PBE0-D3(BJ)//ωB97X-D3(BJ) gives the reactant complex of the gas-phase abstraction AlCl3 + GeH3 → AlCl2 + GeH3Cl (doublet) (remark: not checked against measurements) a H$_{rel}$ (298 K, separated reactants as zero) of -49.6 kJ/mol.
PBE0-D3(BJ)//ωB97X-D3(BJ) predicts that an intermediate of the gas-phase ligand exchange MoCp2Cl2 + AlCl3 → MoCpCl3 + AlCpCl2 (singlet, with both the old and the new bonds) (remark: not checked against measurements; spin-contaminated) has a H$_{rel}$ (298 K, separated reactants as zero) of 26.8 kJ/mol.
ωB97M-V//ωB97X-D3(BJ) gives the pre-reaction complex of the gas-phase protolysis TaI$_5$ + CH$_3$SH → Ta(CH$_3$S)I$_4$ + HI (singlet) (remark: not checked against measurements) a H$_{rel}$ (298 K, separated reactants as zero) of -71.5 kJ/mol.
PBE0-D3(BJ)//ωB97X-D3(BJ) predicts that the post-reaction complex for the gas-phase ligand metathesis HfI$_4$ + Zn(C$_2$H$_5$)$_2$ → Hf(C$_2$H$_5$)I$_3$ + Zn(C$_2$H$_5$)I (singlet) (remark: not checked against measurements) has a H$_{rel}$ (298 K, separated reactants as zero) of -66.0 kJ/mol.